Simulation summary

## (010)-oriented TaTmO4 surface (P2/c)
learned potential, on a structure that it relaxed and DFT didn't results
E_ads of OH (MLIP energy and geometry, no DFT relaxation): 2.1 eV

## ordered Sn0.5Ge0.5S (Cmc21)
rev-vdW-DF2 results
E_f: -0.41 eV per atom